First-principles data

A (001) surface slab of chromium monoboride (~9 Å thick, outermost Cr replaced by Mo) was studied in DFT (r2SCAN), where its work function equals 4.17 eV.
Within WC, Al-site Zn in AlBaGe [P-6m2] (biaxially strained by +2.25% in the ordered crystal's own (0001) plane, 1 out of 8) (remark: doubtful: it includes the strain energy of another functional's geometry) is found to have a substitution energy of -0.09 eV.
A neutral N vacancy (next to 3 Hf and 2 Mo) in MoHfN$_2$ [P-6m2] (periodic cell with 32 atoms) was studied in DFT (r2SCAN), where its mean outward shift of the defect site's first shell of neighbours equals -0.077 Å and its largest shift of a host atom equals 0.120 Å.
N substituting for O (site 1 of 2) in MgSb2O6 [P42/mnm] (1 in 24) was studied in r2SCAN+D3(BJ)-ATM, where its net spin moment of the cell equals 1 μB and its largest spin moment on one atom equals 0.697 μB.
the rocksalt tantalum carbide (110) surface (film 11.1 angstroms in thickness) was studied in vdW-DF-cx, where its density of states within about 0.2 eV of the Fermi level equals 0.367 states/eV per atom.
A neutral Al vacancy (next to 1 As and 3 P) in Al$_2$GaPAs$_2$ [P3m1] (supercell size: 24 atoms, reference: pure elements) was studied in DFT (PBEsol) (remark: doubtful), where its defect formation energy equals 4.35 eV.
Within DFT (PBE), B2 CoAl [Pm-3m] is found to have a density of states within about 0.2 eV of the Fermi level of 0.409 states/eV per atom and a mean Fermi velocity of 2.914 10⁵ m/s.
Within DFT (PBE), In$_2$Ni$_3$Sb$_2$ [C2/m] is found to have a density of states within about 0.2 eV of the Fermi level of 0.491 states/eV per atom.
A neutral Si-on-Ge antisite (site 2 of 4) in Ge2SiN4 [Pm] (28-atom cell) was studied in DFT (PBEsol), where its mean outward shift of the defect site's first shell of neighbours equals -0.078 Å and its largest shift of a host atom equals 0.085 Å.
the orthorhombic calcium chloride (010) surface [Pnnm] (film 9.7 angstroms in thickness) was studied in DFT (r2SCAN), where its mean distance to the nearest neighbour equals 2.698 Å, its distance between the film's outermost nuclei equals 8.838 Å and its shortest distance between two atoms equals 2.658 Å.
Ga2AlSb3 [I-4m2] was studied in PET-OMAD-S+D3(BJ) (machine-learned potential), where its volume equals 27.7 Å³/atom.
Al$_2$CuNi [P4/mmm] was studied in PET-OMat-S (machine-learned potential), where its lowest optical phonon at the zone centre (negative if imaginary) equals 145.2 cm⁻¹.
Within HSE06@PBE, Nb$_5$TaO$_{15}$ [P1] is found to have a calculated band gap of 4.61 eV.
6H-GeC [P63mc] was studied in DFT (PBE), where its lattice constant a equals 3.263 Å and its lattice constant c equals 16.02 Å.
Within DFT (PBE), the ordered InP$_{0.5}$Sb$_{0.5}$ (11-20) surface [P3m1] (film 4.4 angstroms in thickness) (remark: doubtful: it includes the strain energy of another functional's geometry) is found to have a surface energy of 0.27 J/m2.
Within AM05, the monoclinic sodium hydroxide (010) surface [P2$_1$/m] (film 10.1 angstroms in thickness) (remark: doubtful) is found to have a surface energy of 0.41 J/m2.
Within DFT (PBEsol), MoHfSi [Pnma] is found to have an energy of formation of -0.75 eV/atom.
Ti-site vanadium (site 1 of 2) in Ti$_2$ZrHfO$_8$ [Cm] (1 out of 6) was studied in DFT (r2SCAN), where its net spin moment of the cell equals 1 μB.
Within PBE+D3, a neutral O vacancy in Sb$_2$OTe$_2$ [C2/m] (supercell size: 30 atoms, reference: pure elements) is found to have a defect formation energy of 2.98 eV.
the ordered Cd$_{0.5}$Zn$_{0.5}$S (11-20) surface [P3m1] (film 3.9 angstroms in thickness) was studied in HSE06@PBE, where its calculated smallest direct gap equals 3.572 eV.
N-site O in NbTaCN [P3m1] (x_O = 25%) was studied in DFT (r2SCAN), where its density of states within about 0.4 eV of the Fermi level equals 0.431 states/eV per atom.
A neutral Y vacancy in ScY [P-6m2] (biaxial ε$_∥$ = -2.4% on (0001), 36 atoms/cell) was studied in DFT (PBEsol), where its density of states within about 0.4 eV of the Fermi level equals 1.721 states/eV per atom.
Within LAK, MgZn3Cl8 [P1] (remark: doubtful: it includes the strain energy of another functional's geometry) is found to have an energy of formation of -1.67 eV/atom.
Within PET-OMAD-S (machine-learned potential), AuIn [P4/mmm] is found to have an energy of formation of -0.11 eV/atom. As measured, AuIn (phase not stated) has a formation enthalpy of -10.8 kcal/mol (298.15 K).
The (110) surface of rutile HfO2 [P42/mnm] (13.8 Å film) was studied in DFT (PBE), where its surface energy equals 0.91 J/m2.
Within DFT (r2SCAN), Hg on a lattice site in face-centered cubic indium (1 out of 27) is found to have a substitution energy of 0.08 eV.
Si-site Al (site 8 of 8) in ordered Hf$_{0.125}$Ti$_{0.875}$Si [Pm] (x_Al = 6.25%) was studied in DFT (r2SCAN), where its density of states within about 0.4 eV of the Fermi level equals 0.380 states/eV per atom.
The (001) surface of CaGe [Cmcm] (3.9 Å film) was studied in DFT (LDA), where its density of states within about 0.2 eV of the Fermi level equals 1.150 states/eV per atom.
Within PET-OMat-S (machine-learned potential), the NiCoGeSi (001) surface [P2$_1$] (film 9.0 angstroms in thickness) is found to have a surface energy of 1.32 J/m2.
WTaSSe$_3$ [Pm] was studied in PBE+D3(BJ), where its energy of formation equals -0.76 eV/atom.
the rutile titanium dioxide (100) surface [P4$_2$/mnm] (film 9.2 angstroms in thickness) was studied in HSEsol, where its electron affinity equals 4.84 eV. Experimentally, TiO2 (rutile, P42/mnm) has an electron affinity of 4 eV (single crystal, derived from Au barrier height, assuming effective mass 9 m0, Au Schottky barrier).
Within DFT (PBEsol), the ordered Hf$_{0.5}$Zr$_{0.5}$O$_2$ (110) surface [I4$_1$/a] (film 3.6 angstroms in thickness) is found to have an electron affinity of 2.49 eV.